DFT results

formula, symmetry, method, r2SCAN gap without the coupling [eV], observed
trigonal Br6Ca2Sn, "P-31m, #162", r2SCAN meta-GGA, 3.42, -
tetragonal Cu2Se4SiZn, "I-4, #82", r2SCAN meta-GGA, 1.12, "Cu2Se4SiZn (wurtz-stannite, Pmn21): band gap = 2.2 eV (300 K, indirect)"
CsS3, P-1, r2SCAN meta-GGA, 1.70, -
monoclinic CuNa3Se4Sn, "P21/c, #14", r2SCAN meta-GGA, 1.11, CuNa3Se4Sn (phase not stated): band gap = 2.07 eV (single crystal)